DFT results

crystal, space group, case, method, remark, result
InAl3P4, P-43m, "lanthanum on the indium site, chemically ordered alloy", r2SCAN with HSE06 band edges, -, maximum stable charge state 1 e; lowest thermodynamically stable charge state 0.00 e
a-Ga-Zn-O (cation ratio Ga:Zn = 2:1), -, "Ga atom (with a share of the trapped electrons; neighbours O at 1.86, 1.99 and 2.04 Å; nearest metal Zn at 2.56 Å; 3.43 Å from the defect) at interstitial H (charge -1; as a hydroxyl; nearest metals Ga at 2.4 Å, Ga at 2.4 Å, Ga at 2.7 Å, Zn at 2.8 Å and Ga at 3.1 Å)", LAK on r2SCAN geometries, such values missed their lab check; a learned potential made the glass; metals trap two of the electrons; includes a lasting rearrangement of the glass, C_Q (e²qQ/h) of ⁷¹Ga -32.3 MHz; EFG asymmetry parameter η 0.56